Calculated properties

[r2SCAN+rVV10//rev-vdW-DF2] decomposition of SiH3CH3* to SiH2CH3* + H* on Co/Si-terminated CoSi(100) preloaded with 1.9 (Cp)/nm², 1.56 nm² cell (remark: the same calculation in rev-vdW-DF2 missed its lab check on clean surfaces' barriers; the slab's lower magnetic state isn't used): reverse E_a relative to isolated adsorbed products = 0.57 eV, E_TS relative to the gas-phase reactant = -1.28 eV
[PBEsol ΔSCF on r2SCAN+rVV10 geometries] α-cristobalite SiO2(101) with 4.9 single silanols per nm², Co atom (in a molecule with no bond to the surface; bonded to 5 C and Co; one of 2 alike) of intact adsorbed dicobalt hexacarbonyl tert-butylacetylene, coverage 0.61 per nm² (remark: its lab check passed, but had no case like this; its calibration, in a metal, may not carry over; less sure for a transition metal in a compound): Co 2p3/2 binding energy (referenced to the vacuum level of the adsorbate-free surface, calibrated to one measured line) = 786.48 eV
[optB88-vdW//rev-vdW-DF2] elementary step HCOOH* → CHOH* + O* on C2H5-covered Ru(10-15) with 5.9 preadsorbed C2H5 per nm², 1.35 nm² cell (remark: the same calculation in rev-vdW-DF2 missed its lab check on clean surfaces' barriers; the layer rearranges into a higher form than its reference, and a lower one may exist; the layer rearranges into a lower form than its reference; the layer has a lower arrangement that the search missed; the search may have missed a lower arrangement of the layer): reverse E_a relative to isolated adsorbed products = 1.66 eV
[LAK on r2SCAN geometries] a-In–Ga–Zn–O with cation ratio In:Ga:Zn = 2:3:1, O atom (neighbours Ga at 1.85 Å (which has 4 O), Ga at 1.85 Å (5 O), In at 2.12 Å (3 O); 4.66 Å from the defect) at an O vacancy holding one H (charge 0; as H on metal; the missing O was bonded to 1 In and 2 Ga; nearest metals Ga at 1.8 Å, Ga at 2.0 Å, In at 2.5 Å, In at 2.6 Å and Ga at 3.5 Å) (remark: not checked against measurements; a learned potential made the glass; it may ionize in a larger cell; this form is never the stable one in HSE06): isotropic component of the ¹⁷O hyperfine tensor = -85.0 MHz, smallest-magnitude principal component of the oxygen-17 hyperfine interaction = -76.0 MHz, intermediate-magnitude principal value of the ¹⁷O hyperfine tensor = -77.0 MHz, principal value of A(¹⁷O) with the largest magnitude = -100 MHz
[r2SCAN+rVV10] clean m-ZrO2(-111), I atom (bonded to Si, and to Zr of the surface) of intact adsorbed SiH2I2, coverage 0.75 per nm² (remark: partly dissociated, with a bond stretched by over 18%; at best metastable, as a reacted form is lower): I–Si bond length = 2.55 Å, interatomic distance of the I-Zr bond (adsorbate to substrate) = 3.35 Å, Δz above the uppermost heavy atom of the adsorbate-free surface = 1.9 Å
[rev-vdW-DF2] single Cl adatom on bare rutile TiO2(110) (remark: not checked against measurements; depends on the slab's thickness): atomic adsorption energy with respect to the isolated atom (negative means binding) = -1.112 eV
[transition-state theory on PBEsol with r2SCAN+rVV10's prefactor] a single Pt adatom at an A step (with a square microfacet) of Ag(111) (remark: the same calculation in r2SCAN+rVV10 missed its lab check on barriers; the adatom is metastable, as it's lower once it enters or rearranges the surface; the prefactor is assumed, and may be tenfold off; only a scale, as the barrier is under 3 kT): exchange rate per path for step descent at 250 °C = 1.2e+11 s⁻¹, exchange rate per path for step descent at 400 °C = 2.1e+11 s⁻¹
[rev-vdW-DF2] elementary step SiH4* → SiH3* + H* on N(CH3)2-covered Mo(110) with 2.7 preadsorbed N(CH3)2 per nm², 1.12 nm² cell (remark: this method missed its lab check on clean surfaces' barriers; the clean surface's value is doubtful): change in transition-state energy from the clean surface, with both energies relative to the gas = -0.07 eV
[rev-vdW-DF2//r2SCAN+rVV10] hydroxyl-terminated α-Al2O3(0001), 15.3 bridging OH per nm², reaction O-H* + O-Hf(OH)3* → (O)2Hf(OH)2* + H2O (condensation; following O-H* + HfCl4 → O-HfCl3* + HCl and then O-HfCl3* + H2O → O-HfCl2(OH)* + HCl and then O-HfCl2(OH)* + H2O → O-HfCl(OH)2* + HCl and then O-HfCl(OH)2* + H2O → O-Hf(OH)3* + HCl; the grafted Hf is bonded to one O and two OH of the surface), 1.37 nm² cell (remark: not checked against measurements; the path ends above the lowest product, and the step's own rise may be far lower): overall barrier height, largest energy difference between any state and a later, higher one, counting desorption = 1.56 eV
[HSE06 on r2SCAN geometries] a-Ga2O3, Ga atom (bonded to 5 O; 3.75 Å from the defect) at an O vacancy holding one H (charge -1; as H on metal; the missing O was bonded to 3 Ga; nearest metals Ga at 2.0 Å, Ga at 2.0 Å, Ga at 2.6 Å, Ga at 2.7 Å and Ga at 3.0 Å) (remark: such values missed their lab check; a learned potential made the glass; metals trap two of the electrons): ⁷¹Ga NMR quadrupolar coupling parameter C_Q = 20.9 MHz
[G0W0@ωB97X-D3(BJ)//ωB97X-D3(BJ)] gaseous Ru(dmae), name: (2-dimethylaminoethoxo)ruthenium (remark: not checked against measurements; a ground state's spin is unsure): binding energy of occupied level 7, counted from the highest, with levels of like energy grouped = 9.0 eV, binding energy of occupied level 8, counted from the highest, with levels of like energy grouped = 9.7 eV, binding energy of occupied level 9, counted from the highest, with levels of like energy grouped = 10.9 eV, binding energy of occupied level 10, counted from the highest, with levels of like energy grouped = 12.8 eV, binding energy of occupied level 11, counted from the highest, with levels of like energy grouped = 13.0 eV, binding energy of occupied level 12, counted from the highest, with levels of like energy grouped = 13.5 eV
[HSE06 ΔSCF on r2SCAN+rVV10 geometries] (-111) face of monoclinic-phase HfO2 hydroxylated to 2.3 terminal and 2.3 bridging OH nm⁻² with 2.3 coadsorbed H2O nm⁻², surface Hf atom (bonded to 6 O, and to N of the adsorbate; 1.9 Å below the adsorbate-free surface's top heavy atom) beside intact adsorbed Hf(NMe2)4, coverage 0.76 per nm² (remark: its lab check passed, but had no case like this; at best metastable, as a reacted form is lower; a bond of the surface opens; less sure for a transition metal in a compound): Hf 4f7/2 binding energy shift relative to the substrate peak = 0.11 eV